HSE06 run on interstitial C near the interface between nitrided SiO₂ and the (112̄0) face of 4H-SiC, 0.9 Å into the 4H-SiC from interface 2, bonded to 1 O at charge +2, bonded to 1 N + 3 Si at charge -2 (remark: one site in one model; not converged with the cell's size; its depth differs with its charge; this method missed its lab check) finished: effective correlation energy U (charge +1) = 0.60 eV